First-principles data

YNi2B2C (I4/mmm)
functional: GGA-PBE
lattice constant a: 3.538 Å
lattice constant c: 10.43 Å
density: 6.101 g/cm³
mean distance to the nearest neighbour: 1.860 Å
shortest distance from C to its first shell of neighbours: 1.493 Å
longest distance from C to its first shell of neighbours: 1.493 Å
measured: a = 3.529, c = 10.538 Å (300 K)

TaNb3Sb4 (C2)
functional: MACE-MPA-0 (machine-learned potential)
shear modulus (Hill average): 67.07 GPa
Young's modulus (Hill average): 174.8 GPa

Bi2FeAlO6 (I4/m)
functional: DFT-LDA
lattice constant a: 5.239 Å
lattice constant c: 7.605 Å
density: 9.496 g/cm³
mean distance to the nearest neighbour: 1.993 Å

GeSi3C3Sn (Cm)
functional: GGA-PBE
density of states within about 0.2 eV of the Fermi level: 0.063 states/eV per atom

AlN (Fm-3m)
functional: rSCAN
computed band gap: 5.4 eV
measured: AlN (phase not stated): band gap 6.2 eV (extrapolated to 0 K, Varshni fit)

CuPt-ordered GaAlAs2, +1.5% uniaxial strain parallel to [0001]
functional: GGA-PBE
energy relative to the unstrained cell: 1.955 meV/atom
uniaxial stress, positive in tension: 1.779 GPa

Sc3InN4 (C2/m), at p = 6 GPa
functional: SevenNet-l3i5 (machine-learned potential)
volume: 12 Å³ per atom

GaBiO3 (R-3c)
functional: r²SCAN
remark: doubtful: it includes the strain energy of another functional's geometry
formation energy: -1.6 eV per atom

fcc Co
functional: GGA-PBE
bulk modulus: 226 GPa
measured: bulk modulus 187 GPa (fcc)

Pt4IrAl3 (P3m1)
functional: GGA-PBEsol
formation energy: -0.6 eV per atom

TaNbAsP (Imm2)
functional: GGA-PBEsol
volume: 16 Å³ per atom

Sr2OsGaO6 (Fm-3m)
functional: GGA-PBEsol
remark: not the ground state
largest spin moment on one atom: 1.182 μB

Co3Ni4Cu3 (P3m1), biaxial ε_∥ = -2%, (0001) plane
functional: PET-OMat-S (machine-learned potential)
volume: 11 Å³ per atom

Cd4S3Te (P3m1)
functional: MACE-MPA-0 (machine-learned potential)
volume: 29 Å³ per atom

Mo4InSe8 (F-43m), +3% uniaxial strain parallel to [110]
functional: HSEsol
remark: doubtful: the cells may differ in a second way, such as a distortion that only some of them made, so their differences needn't come from the stated change
magnetic moment: 0.1 μB per atom

Ba2LuAg3O6 (P4/mmm)
functional: SevenNet-l3i5 (machine-learned potential)
lowest optical phonon at the zone centre (negative if imaginary): -91.97 cm⁻¹